non-crystalline Al0.5Ti0.5O1.75 by r2SCAN+rVV10 (remark: a learned potential made the glass) => mean Born effective charge of aluminum 3.15 e, mean Born effective charge of oxygen -2.24 e, mean Born effective charge of titanium 4.69 e
non-crystalline Al0.61Zr0.39O1.695 by r2SCAN+rVV10 (remark: a learned potential made the glass) => mean Born effective charge of aluminum 2.94 e, mean Born effective charge of oxygen -2.16 e, mean Born effective charge of zirconium 4.80 e
non-crystalline Si0.56Zr0.24Al0.2OxNy (N/(N+O) = 0.5) by r2SCAN+rVV10 (remark: a learned potential made the glass) => mean Born effective charge of aluminum 2.89 e, mean Born effective charge of nitrogen -2.52 e, mean Born effective charge of oxygen -2.13 e, mean Born effective charge of silicon 3.33 e, mean Born effective charge of zirconium 4.56 e
non-crystalline Al0.51Si0.49O1.745 by r2SCAN+rVV10 (remark: a learned potential made the glass) => mean Born effective charge of aluminum 2.73 e, mean Born effective charge of oxygen -1.68 e, mean Born effective charge of silicon 3.17 e
non-crystalline Hf0.54Mg0.38Sr0.08OxNy (N/(N+O) = 0.06) by r2SCAN+rVV10 (remark: a learned potential made the glass) => mean Born effective charge of hafnium 4.68 e, mean Born effective charge of magnesium 2.10 e, mean Born effective charge of nitrogen -2.87 e, mean Born effective charge of oxygen -2.33 e, mean Born effective charge of strontium 2.60 e
amorphous Sn44In36W20 oxide by r2SCAN+rVV10 (remark: a learned potential made the glass) => mean Born effective charge of indium 3.47 e, mean Born effective charge of oxygen -2.08 e, mean Born effective charge of tin 4.19 e, mean Born effective charge of tungsten 5.54 e
non-crystalline Zr0.8La0.2O1.9 by r2SCAN+rVV10 (remark: a learned potential made the glass) => mean Born effective charge of lanthanum 4.32 e, mean Born effective charge of oxygen -2.60 e, mean Born effective charge of zirconium 5.10 e
non-crystalline Hf0.39Zr0.36La0.25OxNy (N/(N+O) = 0.4) by r2SCAN+rVV10 (remark: a learned potential made the glass) => mean Born effective charge of hafnium 4.72 e, mean Born effective charge of lanthanum 4.34 e, mean Born effective charge of nitrogen -3.33 e, mean Born effective charge of oxygen -2.74 e, mean Born effective charge of zirconium 4.82 e